crystal & system & method & remark & highest filled level relative to the wurtzite phase's (aligned at the anions) [eV] & lowest empty level relative to the wurtzite phase's (aligned at the anions) [eV] \\
\hline
Lu-doped layered hexagonal Al$_{0.67}$Sc$_{0.33}$N (8.33% of cation sites, layers held flat) & no applied stress, one SQS realization with cell contents Al$_{28}$Sc$_{16}$Lu$_4$N$_{48}$ & HSE06 on r2SCAN+rVV10 geometries & not checked against measurements & 1.30 & -0.75 \\
zinc blende Ga0.75Sc0.25N with Al on 50% of the cation sites & stress-free, one quasi-random Al24Sc12Ga12N48 cell & HSE06 on r2SCAN+rVV10 geometries & not checked against measurements & -0.14 & -0.61 \\
Gd-doped layered hexagonal Ga$_{0.75}$Sc$_{0.25}$N (4.17% of cation sites, layers held flat) & no applied stress, one SQS realization with cell contents Ga$_{34}$Sc$_{12}$Gd$_2$N$_{48}$ & HSE06 on r2SCAN+rVV10 geometries & not checked against measurements; 4f levels left out & 0.85 & -0.14 \\
erbium-doped GaN, rocksalt phase, doping level 4.17% of cation sites & no applied stress, one SQS realization with cell contents Ga$_{46}$Er$_2$N$_{48}$ & HSE06 on r2SCAN+rVV10 geometries & not checked against measurements; 4f levels left out & 0.27 & -1.21 \\